Simulation summary

DFT (PBEsol) predicts that the band of the Si-O stretch of OH bonded to Si (the higher in wavenumber of 2 such; one mode per cell) at the reacting site before the step O-H* + O-HfBr3* → (O)2HfBr2* + HBr (earlier: HfBr4 binds at O-H and loses Br as HBr) on a-SiO2 with 4.1 surface OH sites per nm² (1.5 nm² surface cell) (remark: one small patch, and a learned potential made the glass) has a mean length of the stretching bonds of 1.598 Å.